DFT results

1. binding of the CH3S⁻ anion to [Zn(H2O)6]²⁺ yielding [Zn(CH3S)(H2O)4]⁺ + 2 H2O in water, ligand, in any protonation state: methanethiolate: LC-ωPBE-D3(BJ)/SMD//B3LYP-D4 with no outer waters (remark: the same calculation in ωB97M-V/SMD missed its lab check; the method's mean absolute error on like measurements is 8.8 log units) log K for binding at 25 °C 18.1